Simulation summary

compound & symmetry & system & theory & remark & result \\
\hline
Ni7(TeO3)6Cl2 & R-3, no. 148 & - & the RPA on the spins' coupling (on r2SCAN+U's orbitals) & too small to rank the orders & lead of parallel spins by the RPA -2 meV per magnetic atom \\
TaRe & Pm-3m, no. 221 & (110) facet & r2SCAN meta-GGA & - & surface energy 3.46 J/m2 \\